Simulation summary

| formula | space group | system | functional | volume [Å³/atom] |
|---|---|---|---|---|
| tetragonal BrILa2O2 | P4mm | - | PET-OMat-S+D3(BJ) (machine-learned potential) | 23.5 |
| orthorhombic AsBGaSb | Pmm2 | - | PBEsol | 20.2 |
| trigonal AuIn2Ni | P-3m1 | - | r2SCAN+rVV10 | 19.4 |
| orthorhombic Mo4TaW3 | Pmmm | +0.75% biaxial strain in the (100) plane | HSE06 | 16.0 |
| orthorhombic AgAuCo2Si4Sr2 | C222 | - | r2SCAN+rVV10 | 18.0 |
| Y3SiC | Pm-3m | - | LDA | 20.8 |
| rhombohedral CuSbSn2 | R-3m | - | PET-OMat-S (machine-learned potential) | 24.4 |
| tetragonal In4N5Y | I-4m2 | - | vdW-DF | 17.5 |